| compound | symmetry | system | method | volume [Å³/atom] |
|---|---|---|---|---|
| orthorhombic SnHfPb2O6 | Pmm2 | +2.4% equibiaxial strain in (001) | CHGNet 0.3.0 (machine-learned potential) | 14.8 |